First-principles data

With HSE06 hybrid DFT, we obtain for the (11-20) surface of BaSrO2 (P-6m2) (9.1 Å film) an ionization energy of 2.91 eV.

Calculations on the (001) surface of LiAs (lithium monoarsenide) (P2₁/c) (9.4 Å slab) with r2SCAN meta-GGA yield an ionization energy of 4.13 eV.

With rMS-RPBEl, we obtain for the (110) surface of RbAlO2 (I-42d) (15.8 Å film) an ionization energy of 4.39 eV.

With mTASK, we obtain for a Re dopant on a Mn site in a sheet of MgMn₂O₈ (on 1 of 6 sublattice sites) (remark: doubtful) an ionization energy of 8.97 eV.

Calculations on the (100) surface of Ga₅PAs₄ (Imm2) (4.0 Å slab) with DFT-LDA yield an ionization energy of 5.52 eV.

Calculations on the (110) surface of Bi3InSe6 (Cmc21) (8.9 Å film) with r2SCAN meta-GGA yield an ionization energy of 5.76 eV.

Calculations on the (001) surface of LiO₂ (lithium superoxide) (Pbca) (11.0 Å slab) with HSE06 hybrid DFT yield an ionization energy of 5.99 eV.

With DFT (PBEsol), we obtain for the (11-20) surface of MgCd2HgTe4 (R3m) (4.6 Å film) an ionization energy of 5.38 eV.

Calculations on Fe substituting for Mo in a sheet of ZnMoF6 (1 in 4) with HSE06 hybrid DFT yield an ionization energy of 7.65 eV.

With DFT (PBEsol), we obtain for an atomically thin sheet of MoTe₂ (molybdenum ditelluride) (P-6m2) (4 ML) an ionization energy of 4.96 eV. Experimentally, MoTe2 (P63/mmc) has an ionisation energy of 4.9 eV ((0001) face, photoemission).

With DFT (PBEsol), we obtain for the (010) surface of In₅N₂P₃ (Cm) (3.9 Å slab) an ionization energy of 5.49 eV.

Calculations on an atomically thin sheet of Mo₂S₂SeTe with HISS (remark: doubtful) yield an ionization energy of 5.58 eV.

With r2SCAN meta-GGA, we obtain for the (010) surface of Al₂NP (Cm) (3.5 Å slab) an ionization energy of 6.17 eV.

With HSEsol, we obtain for an atomically thin sheet of Hf₂SnS₅Se an ionization energy of 6.88 eV.

With SCAN, we obtain for an atomically thin sheet of SrMgBiI (R-3m) (1L) an ionization energy of 5.09 eV.

Calculations on a (11-20)-oriented slab of Ga₄N₃P (≈8-Å-thick layer with the outermost P substituted by Sb, indices in the ordered crystal's lattice basis) with DFT (PBEsol) yield an ionization energy of 4.73 eV.